DFT results

r2SCAN predicts that a random alloy of SrNbxTi1−xO3 (x = 0.25) (space group #221) has a formation energy of -3.38 eV per atom.

r2SCAN predicts that MAX-phase niobium gallium carbide has a formation energy of -0.60 eV per atom.